DFT results

the aqueous cleavage of the Si-Si bond of SiH(OH)-Si on an edge of a ten-atom cage cut from silicon and capped with H, as on a (100) face (a cluster model of silicon) by HF with H3O⁺, 3 further explicit waters, etchant at 1 mol/L, its parts already together, a second alternative to the lowest path found, direct path with no adduct; r²SCAN-D4/SMD//B3LYP-D4 (remark: this method missed its lab check); Gibbs energy of activation at 25 °C taken as the largest increase from the reactants or any preceding minimum 107.0 kJ/mol